Calculated properties

When a free-standing 2D crystal of MgCd₂Cl₆ (magnesium cadmium chloride) [P-31m] (thickness of 3 layers) is calculated with r²SCAN+D3(BJ) (remark: doubtful), the hole mass (harmonic mean over directions) is 1.330 m_e. When HfSnGe₂Si₄O₁₆ [C2] is calculated with GGA-PBE, the hole mass (harmonic mean over directions) is 3.693 m_e, the shear modulus (Hill average) is 21.94 GPa, the Young's modulus (Hill average) is 42.62 GPa, the highest zone-centre vibration of the computed cell is 1068 cm⁻¹ and the energy of mixing from SnGeSi2O8 and HfGeSi2O8 in the C2 structure is 0.430 meV/atom. When Ba₄Cl₅F₃ [Pm] is calculated with r²SCAN+rVV10 (remark: doubtful), the hole mass (harmonic mean over directions) is 2.874 m_e. When RbAlO₂ (rubidium aluminum oxide) [Pna2₁] is calculated with r²SCAN, the hole mass (harmonic mean over directions) is 1.957 m_e. When a sheet of NbSe2Br2 [P-1] (2 layers) is calculated with PBE+D3(BJ) (remark: doubtful), the hole mass (harmonic mean over directions) is 3.547 m_e. When Cd₆SeS₅ [Cm] is calculated with GGA-PBEsol, the hole mass (harmonic mean over directions) is 0.248 m_e, the shear modulus (Hill average) is 17.25 GPa, the Young's modulus (Hill average) is 47.21 GPa, the highest zone-centre vibration of the computed cell is 291.3 cm⁻¹, the energy of mixing from CdSe and CdS in the F-43m structure is 2.454 meV/atom and the Poisson's ratio (Hill average) is 0.368. When Ga₂TeSe [P6₃mc] is calculated with r²SCAN+D3(BJ), the hole mass (harmonic mean over directions) is 0.206 m_e. When CsGaS₂-mC16 [C2/c] is calculated with GGA-PBEsol, the hole mass (harmonic mean over directions) is 1.952 m_e, the shear modulus (Hill average) is 7.88 GPa, the Young's modulus (Hill average) is 20.28 GPa, the Poisson's ratio (Hill average) is 0.287, the longitudinal speed of sound in a polycrystal is 2.689 km/s and the transverse speed of sound in a polycrystal is 1.469 km/s. We ran LDA on Sc₂GaAlN₄ (scandium gallium aluminum nitride) [Cm] and found that its hole mass (harmonic mean over directions) is 0.445 m_e. When Na₆AsPS₈ [P-4] is calculated with PBE+D3, the hole mass (harmonic mean over directions) is 0.991 m_e. When In₃AlGa₂P₃As₃ [Cm] is calculated with RPBE, the hole mass (harmonic mean over directions) is 0.122 m_e. When LiZnPSe4 [I-4] is calculated with rev-vdW-DF2, the hole mass (harmonic mean over directions) is 0.685 m_e. We ran PBE+D3(BJ) on β-GaS [P6₃/mmc] and found that its hole mass (harmonic mean over directions) is 0.406 m_e. We ran PBE+rVV10L on ZrSiC2 [R3m] and found that its hole mass (harmonic mean over directions) is 0.780 m_e. We ran vdW-DF-cx on B1 NaBr and found that its hole mass (harmonic mean over directions) is 1.035 m_e, its shear modulus (Hill average) is 12.12 GPa, its Young's modulus (Hill average) is 30.38 GPa, its elastic constant C11 is 47.16 GPa, its elastic constant C12 is 7.25 GPa and its elastic constant C44 is 8.57 GPa. Measurements on it find a shear modulus of 12 GPa (polycrystal, 298 K), a Young's modulus of 29.26 GPa (NaCl structure, polycrystal, 298 K, Voigt-Reuss-Hill average of single-crystal constants, from single-crystal elastic constants), a C11 of 40.37 GPa (NaCl type, single crystal, 298 K, adiabatic), a C12 of 10.01 GPa (cubic, single crystal, 300 K) and a C44 of 9.9 GPa (295 K). We ran GGA-PBEsol on Cd₂Zn₂TeSe₃ [R3m] and found that its hole mass (harmonic mean over directions) is 0.171 m_e. We ran GGA-PBE on ZrSn₂GeO₈ [I-4] and found that its hole mass (harmonic mean over directions) is 3.156 m_e and its highest zone-centre vibration of the computed cell is 703.5 cm⁻¹. We ran optB88-vdW on In₃Se₂S [Cm] and found that its hole mass (harmonic mean over directions) is 0.151 m_e. When Li₂SbAsO₆ [R3] is calculated with r²SCAN (remark: doubtful), the hole mass (harmonic mean over directions) is 3.146 m_e. We ran LDA on a free-standing 2D crystal of SnGeBi₄Te₈ [C2/m] (1 monolayer) and found that its hole mass (harmonic mean over directions) is 0.615 m_e. When GaAlPSb [R3m] is calculated with rSCAN, the hole mass (harmonic mean over directions) is 0.170 m_e. When TaNbO₅ (tantalum niobium oxide) [P-1] is calculated with r²SCAN, the hole mass (harmonic mean over directions) is 3.923 m_e. We ran GGA-PBEsol on YSc₂In₃N₆ (yttrium scandium indium nitride) [C2/m] (remark: doubtful: the gap is so narrow that the bands may be inverted) and found that its hole mass (harmonic mean over directions) is 0.533 m_e. We ran r²SCAN+D3(BJ) on In₆Te₂Se₃S [Cm] and found that its hole mass (harmonic mean over directions) is 0.255 m_e. We ran GGA-PBE on Cd₄S₂TeSe [Pm] (remark: doubtful: the gap is so narrow that the bands may be inverted) and found that its hole mass (harmonic mean over directions) is 0.165 m_e. We ran optB88-vdW on W₂Mo₃S₃Se₇ [Cm] and found that its hole mass (harmonic mean over directions) is 0.853 m_e. We ran PBE+D3(BJ) on Hf₃ZrS₄Se₄ [P3m1] and found that its hole mass (harmonic mean over directions) is 0.291 m_e. We ran GGA-PBEsol on Sc₂In₂Al₃GaN₈ [C2/m] (remark: doubtful) and found that its hole mass (harmonic mean over directions) is 0.699 m_e. We ran PBE+D3(BJ) on AlInGa₆P₄As₄ [P1] and found that its hole mass (harmonic mean over directions) is 0.142 m_e and its energy of mixing from InGa3P2As2 and AlGa3P2As2 in the Cm structure is 1.117 meV/atom. When NaLiTaNbO6 [R3] is calculated with GGA-PBEsol, the hole mass (harmonic mean over directions) is 2.677 m_e and the energy of mixing from NaLiTa2O6 and NaLiNb2O6 in the R3 structure is 1.401 meV/atom. When Y₆Sc₄InGaN₁₂ [C2/m] is calculated with mBJ, the hole mass (harmonic mean over directions) is 0.531 m_e. When Sn2GeSeTe2 [P21/m] is calculated with PW91 (remark: doubtful: the gap is so narrow that the bands may be inverted), the hole mass (harmonic mean over directions) is 0.060 m_e.